DFT results

According to PBEsol, Li2TaNbO6 in R3 has a static dielectric constant ε0 of 20.6.

According to r²SCAN, a neutral Ti vacancy in pyrochlore La2Ti2O7 in Fd-3m (44-atom cell, from the pure elements) has a formation energy of 16.69 eV.

According to MACE-MPA-0 (machine-learned potential), MgSc in C2/m has a cell volume per atom of 23.8 Å³ per atom.

At the PBE level, CaPd3O4 in Pm-3n shows a density of states N(E) averaged over approximately EF ± 0.4 eV of 0.179 states/eV per atom.

At the PBE level, Bi on the vanadium site (Bi_V) in tetragonal rutile vanadium dioxide (1 of 8 replaced) shows a substitutional energy of 4.60 eV.

At the PBEsol level, D03 TaW3 (110) (4.5 Å thick) shows a mean nearest-neighbor separation of 2.609 Å, a film thickness (nucleus to nucleus) of 2.350 Å and a minimum interatomic distance of 2.584 Å.

According to r²SCAN, neutral N in an interstitial position (N_i) in hcp aluminum in P63/mmc (36-atom host supercell) has a density of states N(E) averaged over approximately EF ± 0.4 eV of 0.371 states/eV per atom.

At the PBE level, Ca2NI in R-3m shows a computed energy gap of 2.24 eV.

At the SevenNet-l3i5 (machine-learned potential) level, Hf2SiGeO8 in Immm shows an enthalpy of formation of -2.72 eV atom⁻¹.

According to HSE06, B20 ruthenium monosilicide (001) (7.0 Å thick) has an E_vac − EF of 4.78 eV.

At the PET-OMAD-S (machine-learned potential) level, Rb2ClBr in P4/mmm shows a cell volume per atom of 37.7 Å³ per atom.

According to MACE-MPA-0 (machine-learned potential), PtNiGeSi in Pmc21 has a G_Hill of 59.54 GPa and a VRH Young's modulus of 157.0 GPa.

According to r²SCAN, NaCl-type tin arsenide has a cell volume per atom of 23.8 Å³ per atom.

According to PBEsol, Sc3InAlGaN6 in Cm has a mean separation ⟨d⟩ between aluminum and its 6 closest neighbors of 2.124 Å and a mean separation ⟨d⟩ between gallium and its 6 closest neighbors of 2.164 Å.

At the PBE level, the (110) surface of Hf5C2N3 in I4/mmm (9.1 Å film) shows an E_vac − EF of 2.72 eV.

According to HSEsol, Bi substituting for Te (next to 1 Cd and 3 Hg) in HgCd2STe2 in P3m1 (1 in 8) (remark: doubtful) has a net magnetic moment of the simulation cell (spin only) of 0.015 μB and a largest local spin magnetic moment μ_spin of 0.005 μB.